Computed values

1. OH-terminated α-cristobalite SiO<sub>2</sub>(101) with 4.9 single Si-OH groups per nm², band of the Hf-O stretch of OH bonded to Hf (mixed with the bend of OH bonded to Hf; the 3rd highest in wavenumber of 3 such; 2 modes per cell) at the reacting site before the step Hf-O-H* + TiCl4 → Hf-O-TiCl3* + HCl (earlier: HfCl4 binds at O-H and loses Cl as HCl, then H2O replaces the grafted group's Cl with OH, releasing HCl (three times)), 1.6 nm² cell: r2SCAN+rVV10 (remark: such values missed their lab check in r2SCAN+rVV10) harmonic wavenumber (intensity-weighted mean) 546 cm-1, harmonic wavenumber with D in place of H 495 cm-1
2. hydroxylated (-111) surface of monoclinic HfO<sub>2</sub> with 2.3 terminal OH/nm² and 2.3 bridging OH/nm², band of the C-C stretch of CH3 bonded to C (mixed with the rock of CH3 bonded to C; skeletal bend at S bonded to C and two Hf; the higher in wavenumber of 2 such; one mode per cell) at the reacting site after the step OH* + EtSH → SEt* + H2O, 1.3 nm² cell: r2SCAN+rVV10 (remark: such values missed their lab check in r2SCAN+rVV10; the product may have lower forms) harmonic wavenumber 1064 cm-1, harmonic wavenumber with D in place of H 899 cm-1